Computed values

I-doped 2H-MoTe₂ (P63/mmc) with 1% of Te sites substituted (2.6×10²⁰ cm⁻³), bulk layered crystal, periodic array of neutral dopants, at the undoped r2SCAN+rVV10 lattice, no spin-orbit coupling
functional: TASK on r²SCAN+rVV10 geometries
remark: the same calculation in HSE06 missed its lab check; the sampled k-points may miss some valleys
electron optical effective mass: 0.677 m_e
bare plasma energy: 0.727 eV

InAlP₂ (P-4m2) at a substitutional Si doping level of 1.4×10²¹/cm³ (12.5% of Al positions), ordered alloy, periodic array of neutral dopants, at the undoped r2SCAN lattice, no spin-orbit coupling
functional: LAK on r²SCAN geometries
remark: the same calculation in HSE06 missed its lab check; the sampled k-points may miss some valleys
electron optical effective mass: 0.524 m_e
bare plasma energy: 1.89 eV

BP (F-43m) with a substitutional carbon concentration of 1.3×10²¹ cm⁻³ (3.12% of the boron sublattice), periodic array of neutral dopants, at the undoped r2SCAN lattice, no spin-orbit coupling
functional: TASK on r²SCAN geometries
remark: the same calculation in HSE06 missed its lab check; the mass is rough, as the band is strongly mixed
electron optical effective mass: 0.405 m_e
bare plasma energy: 2.14 eV